DFT results

We ran vdW-DF2 on Br substituting for S (site 1 of 2) in Pt2S2SeTe (P21/m) (1 in 8) and found that its calculated energy gap between occupied and unoccupied states is 0.000 eV.
When a neutral P-on-Ag antisite in Ca2AgZn2P3 (P63/mmc) (48-atom cell) is calculated with optPBE-vdW, the calculated energy gap between occupied and unoccupied states is 0.000 eV.